the gas-phase ligand exchange TaHF4 + AlH3 → TaH2F3 + AlH2F by ωB97X-D3(BJ) -> Ta–F bond distance (reacting bond, first reactant) 1.85 Å, MBO of the reacting Ta–F bond in reactant 1 1.06, first reactant's Hirshfeld charge on tantalum 0.94 e, R_Al–H (reacting bond in reactant 2) 1.59 Å, Mayer's bond order for the reacting aluminum-hydrogen bond in the second-listed reactant 0.95, Al Hirshfeld charge (reactant 2) 0.49 e
TaF$_5$···GeH$_3$ pre-reaction complex for gas-phase abstraction leading to TaF$_4$ + GeH$_3$F, total electron spin 1/2 by ωB97X-D3(BJ) -> Ta-F bond length (bond that breaks during the reaction) 1.88 Å, Ta–F Mayer BO (bond cleaved in the reaction) 1.02, r(Ge–F) for the bond made in the reaction 3.15 Å, Mayer bond order of the new Ge–F bond made by the reaction 0.00